When monoclinic Na3NiSiO4(CO3) (space group P2_1/m, no. 11) is calculated with r²SCAN+U, the distance between the nearest carbon and oxygen atoms is 1.27 Å, the distance between the nearest silicon and oxygen atoms is 1.59 Å, the distance between the nearest nickel and oxygen atoms is 1.86 Å and the distance between the nearest sodium and oxygen atoms is 2.19 Å. When orthorhombic Ca5Ge2P6 (space group Pbam, no. 55) is calculated with r2SCAN meta-GGA, the distance between the nearest germanium and phosphorus atoms is 2.31 Å and the distance between the nearest calcium and phosphorus atoms is 2.86 Å. When hexagonal Y6AgGe2 (space group P-62m, no. 189) is calculated with r2SCAN meta-GGA, the distance between the nearest yttrium and germanium atoms is 2.99 Å and the distance between the nearest yttrium and silver atoms is 3.01 Å. We ran r²SCAN+rVV10 on orthorhombic cesium tribromide (CsBr3) (space group Pnma, no. 62) and found that its closest Br–Br contact distance is 2.50 Å and its distance between the nearest cesium and bromine atoms is 3.51 Å. We ran r2SCAN meta-GGA on tetragonal EuNi9Si2 (space group I4_1/amd, no. 141) and found that its distance between the nearest nickel and silicon atoms is 2.31 Å and its distance between the nearest europium and nickel atoms is 3.02 Å. When orthorhombic Y5Zn2Te2 (space group Cmce, no. 64) is calculated with r²SCAN+rVV10, the closest Zn–Zn contact distance is 2.77 Å, the distance between the nearest yttrium and zinc atoms is 3.00 Å and the distance between the nearest yttrium and tellurium atoms is 3.16 Å. We ran r2SCAN meta-GGA on monoclinic Na2Cu(AsO4)(CO3) (space group P2_1/m, no. 11) and found that its distance between the nearest carbon and oxygen atoms is 1.24 Å, its distance between the nearest arsenic and oxygen atoms is 1.68 Å, its distance between the nearest copper and oxygen atoms is 1.97 Å and its distance between the nearest sodium and oxygen atoms is 2.27 Å. When orthorhombic Sc3Ag2Ga3 (space group Cmcm, no. 63) is calculated with r2SCAN meta-GGA, the closest Ga–Ga contact distance is 2.46 Å, the distance between the nearest silver and gallium atoms is 2.55 Å and the distance between the nearest scandium and gallium atoms is 2.83 Å. When cubic LiNbIrIn (space group F-43m, no. 216) is calculated with r2SCAN meta-GGA, the distance between the nearest lithium and indium atoms is 2.74 Å, the distance between the nearest lithium and niobium atoms is 2.74 Å and the distance between the nearest niobium and iridium atoms is 2.74 Å. When triclinic CsAg2OsBr8 (space group P-1, no. 2) is calculated with r²SCAN+rVV10, the distance between the nearest osmium and bromine atoms is 2.45 Å, the distance between the nearest silver and bromine atoms is 2.65 Å and the distance between the nearest cesium and bromine atoms is 3.58 Å. When orthorhombic HfZr2 (space group Cmcm, no. 63) is calculated with r2SCAN meta-GGA, the closest Hf–Hf contact distance is 3.15 Å and the distance between the nearest hafnium and zirconium atoms is 3.16 Å. When cubic ErAu2In (space group Fm-3m, no. 225) is calculated with r2SCAN meta-GGA, the distance between the nearest gold and indium atoms is 2.99 Å and the distance between the nearest erbium and gold atoms is 2.99 Å. When orthorhombic YHfPt4Si2 (space group Amm2, no. 38) is calculated with r2SCAN meta-GGA, the distance between the nearest platinum and silicon atoms is 2.41 Å, the distance between the nearest hafnium and silicon atoms is 2.79 Å and the distance between the nearest yttrium and silicon atoms is 2.80 Å. We ran r2SCAN meta-GGA on orthorhombic TiZnAl (space group Imma, no. 74) and found that its closest Zn–Zn contact distance is 2.48 Å, its distance between the nearest zinc and aluminum atoms is 2.53 Å and its distance between the nearest titanium and aluminum atoms is 2.94 Å. We ran r²SCAN+rVV10 on rhombohedral SnBiSb2 (space group R-3m, no. 166) and found that its distance between the nearest tin and antimony atoms is 3.06 Å and its distance between the nearest bismuth and antimony atoms is 3.15 Å. When monoclinic Ti6TaMo2 (space group C2/m, no. 12) is calculated with r2SCAN meta-GGA, the distance between the nearest titanium and molybdenum atoms is 2.66 Å and the distance between the nearest tantalum and molybdenum atoms is 2.74 Å. We ran r2SCAN meta-GGA on cubic Cu6IrO8Cl (space group Fm-3m, no. 225) and found that its distance between the nearest copper and oxygen atoms is 1.91 Å, its distance between the nearest iridium and oxygen atoms is 2.12 Å and its distance between the nearest copper and chlorine atoms is 3.20 Å. We ran r²SCAN+rVV10 on K3LaY2Te6 (space group C2/m) and found that its distance between the nearest yttrium and tellurium atoms is 3.11 Å, its distance between the nearest lanthanum and tellurium atoms is 3.21 Å and its distance between the nearest potassium and tellurium atoms is 3.43 Å. We ran r2SCAN meta-GGA on monoclinic Cs2Sb3O8 (space group C2/m, no. 12) and found that its distance between the nearest antimony and oxygen atoms is 1.99 Å and its distance between the nearest cesium and oxygen atoms is 2.95 Å. When rhombohedral CaEuAsCl (space group R3m, no. 160) is calculated with r²SCAN+rVV10, the distance between the nearest calcium and arsenic atoms is 2.88 Å, the distance between the nearest europium and arsenic atoms is 2.96 Å and the distance between the nearest calcium and chlorine atoms is 3.07 Å. We ran r2SCAN meta-GGA on tetragonal CaMg14ZnO16 (space group P4/mmm, no. 123) and found that its distance between the nearest magnesium and oxygen atoms is 2.01 Å, its distance between the nearest zinc and oxygen atoms is 2.13 Å and its distance between the nearest calcium and oxygen atoms is 2.14 Å. We ran r2SCAN meta-GGA on cubic Rb2Cd2Be3F12 (space group P2_13, no. 198) and found that its distance between the nearest beryllium and fluorine atoms is 1.54 Å, its distance between the nearest cadmium and fluorine atoms is 2.21 Å and its distance between the nearest rubidium and fluorine atoms is 2.94 Å. We ran r²SCAN+U on orthorhombic Cr2F7 (space group Imma, no. 74) and found that its distance between the nearest chromium and fluorine atoms is 1.74 Å. When triclinic C9H14F6N3P (space group P-1, no. 2) is calculated with r²SCAN+rVV10, the distance between the nearest carbon and hydrogen atoms is 1.08 Å, the distance between the nearest carbon and nitrogen atoms is 1.15 Å and the distance between the nearest phosphorus and fluorine atoms is 1.61 Å.